DFT results

Calculations on interstitial H in amorphous InGaZnO4 (charge -1, with H bonded to Zn at 1.60 Å, In at 1.96 Å, and 2.56 Å from the nearest O) with r2SCAN (remark: a learned potential made the glass; this method's wavenumbers just missed their lab check) yield a largest harmonic wavenumber of the hydrogen vibrations of 1628 cm^-1 and a Bader charge on H of -0.43 e.